DFT results

Formula & Space group & Functional & Result \\
\hline
Ti3NiPd2 & Cmmm & DFT (r2SCAN) & largest magnetic moment from the spin density integrated over an atomic sphere 0.55 μ_B \\
CsAgAmTe3 & Cmcm & r²SCAN+rVV10 & largest magnetic moment from the spin density integrated over an atomic sphere 6.07 μ_B; energy of the lowest competing magnetic order relative to the lowest altermagnetic order -58 meV per magnetic atom \\
Cu3Fe2(SeO3)6 & P21/c & r²SCAN+U & largest magnetic moment from the spin density integrated over an atomic sphere 3.98 μ_B; splitting between spin-up and spin-down bands averaged over the top 1 eV of filled states 0.016 eV; mean spin-splitting energy over the first 1 eV of the unoccupied bands 0.003 eV; energy of the lowest competing magnetic order relative to the lowest altermagnetic order 1.0 meV per magnetic atom \\
TlCdVBr6 & C2 & r²SCAN+U+rVV10 & largest magnetic moment from the spin density integrated over an atomic sphere 1.86 μ_B \\
La2MnNi3P4 & P-4m2 & DFT (r2SCAN) & largest magnetic moment from the spin density integrated over an atomic sphere 3.48 μ_B \\
MnZrO3 & R-3 & r²SCAN+U & largest magnetic moment from the spin density integrated over an atomic sphere 4.23 μ_B \\
La2Cu(SeO3)4 & P21/c & r²SCAN+U & largest magnetic moment from the spin density integrated over an atomic sphere 0.70 μ_B; splitting between spin-up and spin-down bands averaged over the top 1 eV of filled states 0.007 eV; mean spin-splitting energy over the first 1 eV of the unoccupied bands 0.001 eV; energy of the lowest competing magnetic order relative to the lowest altermagnetic order 0.0 meV per magnetic atom \\
La12Fe2In3 & I4/mmm & DFT (r2SCAN) & largest magnetic moment from the spin density integrated over an atomic sphere 2.62 μ_B \\
SrAg2TeO6 & P21/c & DFT (r2SCAN) & largest magnetic moment from the spin density integrated over an atomic sphere 0.29 μ_B \\
MoFe6Al5 & Immm & DFT (r2SCAN) & largest magnetic moment from the spin density integrated over an atomic sphere 2.26 μ_B \\
CoIr5 & Amm2 & DFT (r2SCAN) & largest magnetic moment from the spin density integrated over an atomic sphere 2.13 μ_B \\
Y5Co2Ir & I4/mcm & DFT (r2SCAN) & largest magnetic moment from the spin density integrated over an atomic sphere 1.20 μ_B; energy of the lowest competing magnetic order relative to the lowest altermagnetic order -43 meV per magnetic atom \\
MnRhCuGa & F-43m & DFT (r2SCAN) & largest magnetic moment from the spin density integrated over an atomic sphere 3.83 μ_B \\
Ba4InIrO8 & Cmmm & DFT (r2SCAN) & largest magnetic moment from the spin density integrated over an atomic sphere 0.83 μ_B \\
BaAg(SeO3)2 & C2/c & DFT (r2SCAN) & largest magnetic moment from the spin density integrated over an atomic sphere 0.43 μ_B; energy of the lowest competing magnetic order relative to the lowest altermagnetic order -29 meV per magnetic atom \\
LaRh2As2 & P4/nmm & DFT (r2SCAN) & largest magnetic moment from the spin density integrated over an atomic sphere 0.35 μ_B \\